DFT results

DFT (r2SCAN) run on monoclinic Cs2HfCl4Br2 [C2/m] finished: shortest distance from Br to its first shell of neighbours = 2.626 Å, longest distance from Br to its first shell of neighbours = 2.626 Å